First-principles data

We ran harmonic transition-state theory on optB88-vdW//rev-vdW-DF2 on the reaction MoOF4* + Zn* → MoOF3* + ZnF* on Mo(110) (remark: the same calculation in rev-vdW-DF2 missed its lab check on barriers; only an estimate, as no saddle converged; further bonds break past the saddle) and found that its log10 k_fwd (s⁻¹ per site, unit coverages) at 200 °C is 9.1, its log10 k_fwd (s⁻¹ per site, unit coverages) at 300 °C is 10.0, its log10 k_fwd (s⁻¹ per site, unit coverages) at 400 °C is 10.6 and its log10 of the backward rate constant in site⁻¹ s⁻¹ at 300 °C and unit coverages is 6.6.

We ran harmonic transition-state theory on r²SCAN+rVV10//rev-vdW-DF2 on the surface reaction cyclo[CH₂CH₂CH₂CH₂CH₂CH](ads) → cyclo[CH₂CH₂CH₂CH₂CHCH](ads) + H(ads) on Ru(101̄5) (remark: the same calculation in rev-vdW-DF2 missed its lab check on barriers) and found that its log10 k_fwd (s⁻¹) at 200 °C is 12.8, its log10 k_fwd (s⁻¹) at 300 °C is 12.9, its log10 k_fwd (s⁻¹) at 400 °C is 13.0 and its log10 of the backward rate constant in site⁻¹ s⁻¹ at 300 °C and unit coverages is 6.1.